gas-phase silylation Ni(CH2CHCH2)Cp + SiH4 → Ni(CH2CHCH2)(SiH3) + CpH; PW6B95-D3(BJ)//ωB97X-D3(BJ) (remark: not checked against measurements; the saddle lies below the separated products; part of the path wasn't followed, so the barrier may be higher); singlet TS enthalpy relative to isolated reactants (T = 298 K): 112.7 kJ/mol
gas-phase dissociation SnH2(NHMe2)⁻ (in loosely held pieces) → SnH(NHMe2)⁻ (as loosely held pieces) + H; ωB97M-V//ωB97X-D3(BJ) (remark: not checked against measurements); 0 K dissociation energy: 2.67 eV
Cu_Al defect at the Σ9 (221)[1-10] symmetric tilt GB in CsCl-type NiAl, solute concentration per unit boundary area: 1.35 nm⁻²; PBEsol (remark: not checked against measurements; a lower structure may exist); segregation energy at the most favourable site relative to the corresponding bulk NiAl site, negative if bound: -0.10 eV
the reaction Ru(tmm)(CO)3* → Ru(tmm)(CO)2* + CO* on Ru/Si-terminated CsCl-type RuSi(110), tmm: trimethylenemethane; harmonic transition-state theory on optB88-vdW//rev-vdW-DF2 (remark: the same calculation in rev-vdW-DF2 missed its lab check on barriers; the saddle is mainly another motion than the bond's breaking); log10 k_f(200 °C) in s⁻¹: 2.9; log10 k_f(300 °C) in s⁻¹: 4.4; log10 k_f(400 °C) in s⁻¹: 5.4; common logarithm of the rate constant of the back reaction in s⁻¹ per site, at 300 °C and unit coverages: -13.8; log10 of the reactive sticking coefficient at 300 °C: -7.7
the aqueous oxidation of the Ge-Ge bond of GeH2(GeH3)-GeH3 (a cluster model of germanium) by peracetic acid, 3 further explicit waters, etchant at 1 mol/L, one-step oxidation; ωB97M-V/SMD//B3LYP-D4 (remark: this method missed its lab check; probably too high, as this functional overestimates saddles with a long O-O bond); electronic energy of the transition state relative to the separated reactants (2 Ge-O bonds form, Ge-Ge breaks and O-O breaks): 105.4 kJ/mol
(114)[1-10] STGB in C11b MoSi2; r2SCAN (remark: not checked against measurements); separation energy: 3.55 J/m2
gas-phase reaction Hf(CH3)2Cp2 + Si(OH)(CH3)(OSiH3)2 → Hf(OSi(CH3)(OSiH3)2)(CH3)Cp2 + CH4, second reactant: a molecular model of a silanol beside a methyl; surface modeled: a low-k organosilicate; ωB97M-V//ωB97X-D3(BJ) (remark: not checked against measurements); singlet TS enthalpy relative to isolated reactants (T = 298 K): 0.8 kJ/mol
methylated amorphous SiO2 (a model of SiOCH), with 2.8 Si-CH3 and 1.4 OH per nm², reaction Mo(PhEt)2 → Mo(PhEt)* + PhEt (Mo(PhEt)2 = bis(ethylbenzene)molybdenum), 1.45 nm² cell, gas at 10 Pa; transition-state theory on optB88-vdW//r²SCAN+rVV10 (remark: r2SCAN+rVV10 missed its lab check on sticking probabilities; a higher saddle may lie on the way; a lower path may exist; an approximate top, which may be no true saddle; one patch of a glass that a learned potential made; the saddle covers only part of the step; the saddle may be that of another motion; the slab may have a lower form; with estimated vibrations); log10 of the rate constant from the adsorbed state in s⁻¹ at 250 °C: -8.3
t-phase (P42/nmc) ZrO2 with an uncompensated O-vacancy concentration of 3.12% of O sites, coherent with the polar phase's (111) plane at +2% biaxial strain, in its own energetically preferred orientation, Zr32O62 simulation cell; r2SCAN (remark: not checked against measurements; the tetragonal cell is distorted, and is tetragonal only on average); pseudocubic lattice parameter, shortest axis: 5.118 Å; intermediate pseudocubic lattice parameter: 5.124 Å; longest pseudocubic lattice parameter: 5.266 Å
single Ca atom on a freestanding h-BN monolayer with a tetravacancy made by removing one boron atom and its three nearest neighbours, transition state for permeation through the layer; r²SCAN+rVV10; atom-to-midplane distance of the sheet: 0.00 Å; net Bader charge of Ca: 1.35 e; Hirshfeld-partitioned spin magnetization on Ca: 0.33 μB; total magnetisation: 2 μB; minimum Ca–B distance: 2.42 Å; minimum Ca–N distance: 2.60 Å
the gas-phase reaction BEt3 → BEt2 + Et; PBE0-D3(BJ); reactant B-C distance to the leaving group: 1.572 Å; Wiberg-Mayer bond order to the leaving group (total): 1.02; compliance-based force constant of the bond that breaks: 358 N/m; Bader fragment charge of the leaving ligand before dissociation: -0.66 e; vertical electronic dissociation energy (unrelaxed fragments): 469 kJ/mol
H-terminated Si(001)-(2×1) except at the reaction site, reaction CH3* + H* → CH4(g) (recombinative desorption) at the two atoms of one dimer (Si-CH3 and Si-H), surface supercell of 2.36 nm²; HSE06-D3(BJ)//r²SCAN+rVV10 (remark: not checked against measurements); reaction energy including product desorption: 1.98 eV; reaction energy with products still adsorbed: 1.78 eV; desorption energy of the gaseous product: 0.20 eV
wz-GaN:Mg,Zr with 4.17% Mg and 4.17% Zr as percentages of all cation sites, zero pressure, one Ga44Mg2Zr2N48 SQS, single-domain state; r2SCAN (remark: not checked against measurements); e33: 0.90 C m⁻²; e31: -0.43 C m⁻²; e15: -0.28 C m⁻²; e31,f: -0.68 C m⁻²
glassy InGaZnO4, Zn atom (bonded to 4 O; 3.66 Å from the defect) (the higher in shift of 2 such) at interstitial H (charge -1; as H on metal; nearest metals Ga at 1.6 Å, Ga at 2.1 Å, Zn at 3.3 Å, In at 3.3 Å and Ga at 3.3 Å); r2SCAN (remark: not checked against measurements; a learned potential made the glass; usually not the lowest form at this charge; without the cell's charged background, about 0.2 eV higher per unit of positive charge; with the core hole its sign may differ); ΔE_B(Zn 1s, initial state) with respect to the pristine-film Zn average: -0.09 eV; ΔE_B(Zn 1s, initial state) with respect to the same site in the defect-free cell: 0.19 eV
bare α-Al2O3(0001), C atom (bonded to 3 H and Si; C-Si 1.86 Å) of intact adsorbed SiMe3(OMe), coverage 0.73 per nm²; r²SCAN ΔSCF on r²SCAN+rVV10 geometries (remark: its lab check passed, but had no case like this; at best metastable, as a reacted form is lower); C 1s BE (vs. E_vac of the adsorbate-free surface, one-point calibration to experiment): 290.19 eV
aqueous [Fe(C2H5N4)(OH)(H2O)4]³⁺, octahedral, sextet, ligand bound by 1 ring N, protonated at ring N ×2; ligand, in any protonation state: 3-amino-1,2,4-triazole; B3LYP-D4/C-PCM with no outer waters; d(O–H) of the most positively charged hydrogen: 0.973 Å; zero-point energy: 533.0 kJ/mol; CN_Fe: 6